First-principles data

r2SCAN+rVV10 run on Cl8CsPd2 [P2/m, monoclinic] finished: unscreened plasma frequency = 2.60 eV, √⟨v_F²⟩ = 8.50 ×10⁵ m/s, bulk resistivity × electron mean free path = 61.7 ×10⁻¹⁶ Ω m², min. plasma freq. = 0.11 eV, plasma frequency along the direction where it is highest = 4.50 eV, resistivity–mean free path product along the best axis = 20.6 ×10⁻¹⁶ Ω m²